{"compound": "triple perovskite Ba3NiNb2O9", "method": "r2SCAN+U", "mean linear expansion coefficient α at 1000 K [10⁻⁶/K]": 11.6, "mean linear expansion coefficient α at 1300 K [10⁻⁶/K]": 11.6}